Simulation summary

crystal; space group; system; theory; remark; result
α-cristobalite SiO2(101) surface with 4.9 single silanol groups per nm²; -; "band of the bend of CH bonded to two C and Hf (the 5th highest in wavenumber of 5 such; 3 modes per cell) at the reacting site before the step O-Hf(C5H5)(NMe2)2* → O-HfH(C5H5)(NMe2)* + MeN=CH2 (earlier: HfCp(NMe2)3 binds at O-H and loses NMe2 as HNMe2), 1.6 nm² cell"; DFT (PBEsol); not checked against measurements; IR intensity per cell with the field normal to the surface 48 km/mol
a shorted capacitor of polar (Pca21) Hf0.5Zr0.5O2 (001) between Mo(110) electrodes; -; 8 cation planes thick, ordered alloy, bcc Mo strained to fit the film, abrupt single-domain model, polarization counted from cubic fluorite, with 1/6 O removed for each outermost cation at its top interface, polarized away from the top interface; PBEsol on r2SCAN+rVV10 geometries; the same calculation in HSE06 missed its lab check; "Schottky barrier for electrons Φ_Bn (P away from the contact) 1.44 eV; Φ_n (P pointing toward the interface) 1.19 eV; p-type SBH (polarization away from the interface) 2.60 eV; hole barrier height for polarization directed toward the interface 2.85 eV"
the gas-phase dissociative ionization e⁻ + InH3(NH3) → InH2(NH3)⁺ + H + 2 e⁻; -; -; B2GP-PLYP-D3(BJ)//ωB97X-D3(BJ); not checked against measurements; 0 K thermochemical threshold energy 8.65 eV
wurtzite AlN co-doped with Mg (4.17% of cation sites) and Ta (2.08% of cation sites); -; stress-free, one quasi-random Al45Mg2TaN48 cell, uniform polarization reversal through the layered hexagonal structure; r2SCAN meta-GGA; not checked against measurements; "energy barrier to polarisation reversal, ΔE_b 202.2 meV per formula unit; ΔE(reversed − initial), same dopant site occupancy 1.1 meV per formula unit; spontaneous polarization P_s (half the switched charge along c) 132.3 μC/cm²"
Cu; Fm-3m; Al solute atom at the (111) surface, unreconstructed, with the B step (close-packed, with a triangular microfacet), on the vicinal (332) surface with terraces 11.7 Å wide, one Al per 7.6 Å of step, with Al in place of a step-edge Cu atom; DFT (PBEsol); -; "height h above the ideal (unrelaxed) step edge -0.07 Å; lateral distance from the unrelaxed step edge (positive towards the lower terrace) -0.06 Å; shortest Al-Cu interatomic distance 2.51 Å"
a-Al2O3 (7.2 OH/nm²); -; "surface O atom (bonded to 3 Al, and to Hf of the adsorbate; 1.8 Å below the adsorbate-free surface's top heavy atom) beside intact adsorbed HfCl4, coverage 0.90 per nm²"; PBEsol ΔSCF on r2SCAN+rVV10 geometries; "its lab check passed, but had no case like this; one small patch, and a learned potential made the glass; the surface is metastable, as it has a lower form; a bond of the surface opens"; "O 1s core-level binding energy (CLBE, from the surface's pre-adsorption vacuum level, aligned to one measured peak) 536.04 eV; O 1s BE shift from the substrate signal 0.00 eV"
a-HfO2 (6.7 OH/nm²); -; "(cyclopentadienyl)tris(dimethylamido)hafnium adsorbed on a full inhibitor layer of 2,2,6,6-tetramethyl-3,5-heptanedione (enol) (bound by Hthd + OH* → C11H19O2* + H2O; 1.7 per nm²), 1.19 nm² cell"; transition-state theory on HSE06-D3(BJ)//r2SCAN+rVV10; "not checked against measurements; one patch of a glass that a learned potential made; with estimated vibrations"; "activation energy for molecular desorption from the Arrhenius equation at 250 °C 0.67 eV; log10[k_des,mol (s⁻¹)] at 150 °C 11.1; log10[k_des,mol (s⁻¹)] at 250 °C 12.6"
gas-phase dissociative electron attachment e⁻ + BMe2(OSiH3) → BMe2 + SiH3O⁻; -; -; ωB97M-V//ωB97X-D3(BJ); not checked against measurements; 0 K thermochemical threshold energy 3.28 eV
orthorhombic Ni2Ge; -; r2SCAN structure, axes b < a < c; r2SCAN + spin-orbit coupling + Boltzmann transport with a constant mean free path; not checked against measurements; "three-axis-averaged transverse orbital Δρ/ρ(0) at Bℓ = 100 T nm (ℓ the mean free path) 1.7 %; three-axis-averaged transverse orbital Δρ/ρ(0) at Bℓ = 1000 T nm (ℓ the mean free path) 34 %; orbital magnetoresistance with field parallel to current (average of three axes, B times mean free path = 100 T nm) 0.66 %; orbital magnetoresistance with field parallel to current (average of three axes, B times mean free path = 1000 T nm) 11 %"
amorphous Si3N4 with 4.3 NH2 and 4.3 NH per nm²; -; "reaction N-H* + HfCp(NMe2)3 → N-Hf(C5H5)(NMe2)2* + HNMe2 (HfCp(NMe2)3 = (cyclopentadienyl)tris(dimethylamido)hafnium) at a full inhibitor layer of acetic acid (bound by AcOH + NH2* → C2H3O2* + NH3; 4.3 per nm²), less one molecule per cell,, 1.16 nm² cell"; ωB97M-V//r2SCAN+rVV10; "not checked against measurements; its edge-sharing tetrahedra may be unusually reactive; one patch of a glass that a learned potential made; the slab has a lower form"; "transition-state energy referenced to the reactants at infinite separation 0.31 eV; surface reaction barrier starting from the adsorbed state 1.42 eV; ΔE_TS, inhibited minus uninhibited surface, each at its best site 0.86 eV; reaction energy before product desorption, relative to the separated reactants -0.59 eV; reaction energy from the separated reactants to the separated products -1.13 eV"
sinoite (Si2ON2); -; substitutional magnesium on the silicon site (Mg_Si); DD-RSH-CAM; -; 300 K emission peak width (FWHM) for capture of a CBM electron by the -1 charge state 0.85 eV
Si(100)-(2×1), with one H on each dimer atom; -; "C atom (in C2H6N; bonded to 3 H and N; one of 2 alike) of reacted Sn(NMe2)4 (split into C6H18N3Sn (on Si) and C2H6N (on Si)), coverage 0.85 per nm²"; HSE06 ΔSCF on r2SCAN+rVV10 geometries; "not checked against measurements; other products may be lower"; XPS chemical shift of C 1s relative to carbon bonded to 3 H and N in gaseous tetrakis(dimethylamino)tin -1.19 eV
HfZrO4; P-1; C on Zr's site, an ordered alloy; DD-RSH-CAM; -; "ε(-2/0) − E_v 5.48 eV; E_c − ε(-2/0) 1.03 eV"
wurtzite Al0.75Sc0.25N co-doped with Ca (4.17% of cation sites) and Hf (4.17% of cation sites); -; stress-free, one quasi-random Al32Sc12Hf2Ca2N48 cell; DFT-LDA; the same calculation in r2SCAN+rVV10 missed its lab check; square of the thickness-mode electromechanical coupling factor k_t 20.9 %
gaseous Pd(MeCp)(allyl); -; -; ωB97M-V//PBE0-D3(BJ); -; ground-state spin multiplicity, M = 2S + 1 1
OH⁻ attack on Ge(OH)3-H in water leading to Ge–H cleavage; -; 3 further explicit waters, etchant at 1 mol/L, associative path; ωB97M-V/SMD//B3LYP-D4; this method missed its lab check; relative Gibbs energy of the post-reaction complex (25 °C, separated reactants as zero) -14.6 kJ mol⁻¹
HfO2 on Ga-terminated GaAs(001); -; "O atom (bonded to 1 Ga at 1.77 Å and 1 Hf at 1.93 Å with an angle of 137°; 1.0 Å into the amorphous HfO2 from the interface) in a stack"; HSE06 ΔSCF; "atoms' shifts narrowly missed their lab check; one small model of the interface"; O 1s core-electron binding energy shift (ΔCEBE), with the a-HfO2 interior average set to zero -0.82 eV
gas-phase reaction HfH4 → HfH3 + H; -; -; ωB97M-V//PBE0-D3(BJ); not checked against measurements; "enthalpy of bond dissociation at 298 K 333.1 kJ mol⁻¹; ΔG_rxn at 298 K and 1 bar 296 kJ mol⁻¹; ΔG_rxn at 500 K and 1 bar 270 kJ mol⁻¹; ΔG_rxn at 700 K and 1 bar 244 kJ mol⁻¹"
elementary step CH3NC* + * → CH2NC* + H* on Co(0001); -; -; harmonic transition-state theory on r2SCAN+rVV10//rev-vdW-DF2; the same calculation in rev-vdW-DF2 missed its lab check on barriers; "log10 k_fwd (s⁻¹) at 200 °C 1.1; log10 k_fwd (s⁻¹) at 300 °C 2.9; log10 k_fwd (s⁻¹) at 400 °C 4.1; log10 of the backward rate constant in site⁻¹ s⁻¹ at 300 °C and unit coverages 6.9"
trigonally bonded (sp²) a-BN; -; reaction B-N + H2 → B-H + H-N of one molecule with one B-N bond, at one 1.48 Å bond picked for a low transition state, with the attacked B bonded to 3 N, and the leaving N to 3 B at angles of 102° and 143° to the bond; r2SCAN+rVV10; "this method missed its lab check on reaction energies; the glass is a bond-switching model; other bonds change too"; "G(products) − G(reactants) at 25 °C with each gas at 1 bar -0.99 eV; G(products) − G(reactants) at 400 °C with each gas at 1 bar -0.50 eV; G(products) − G(reactants) at 900 °C with each gas at 1 bar 0.15 eV"
wurtzite GaN with charge-compensating vacancies on 2.08% of cation sites and 2.08% of N sites; -; stress-free, Ga47N47 cell, uniform polarization reversal through the layered hexagonal structure; DFT (PBEsol); "the same calculation in r2SCAN+rVV10 missed its lab check; real films switch at far lower fields"; "forward-switching intrinsic E_c, from the steepest gradient of the energy–polarization path 38.4 MV/cm; ideal coercive field from the steepest point of the switching energy profile, backward 38.5 MV/cm"
interstitial Ru in amorphous Ti35Al15N50; -; relaxed from the largest voids, mean over sites; r2SCAN meta-GGA; "not checked against measurements; a learned potential made the glass"; solution energy relative to bulk Ru 1.33 eV
bare wurtzite ZnO(10-10); -; "surface O atom (bonded to 2 Zn, and to Hf of the adsorbate; 0.6 Å above the adsorbate-free surface's top heavy atom) beside the adsorbed product of the step Hf(NEtMe)4 → Hf(NEtMe)3* + NEtMe*, coverage 0.75 per nm²"; PBEsol ΔSCF on r2SCAN+rVV10 geometries; "its lab check passed, but had no case like this; the product may have lower forms"; "O 1s core-level binding energy (CLBE, from the surface's pre-adsorption vacuum level, aligned to one measured peak) 535.55 eV; O 1s BE shift from the substrate signal -0.07 eV"
ZnTe; F-43m; 1/2[1-10](111) slip, in the shuffle set; r2SCAN meta-GGA; not checked against measurements; "unstable stacking fault energy γ_usf with in-plane relaxation also allowed 688 mJ/m²; normalised shear displacement at the peak of the γ-line, relaxed laterally and along the normal 0.5"